Computed values

1. rhombohedral francium copper arsenide Fr3Cu3As2 (R-3m), substitutional C on the As site (C_As), 1 in 8: r²SCAN+D3(BJ) calculated E_LUMO − E_HOMO 0.529 eV
2. SnGe15 (Amm2), neutral Ge vacancy (site 8 of 11), 32-atom cell: DFT-HSE06 calculated E_LUMO − E_HOMO 0.000 eV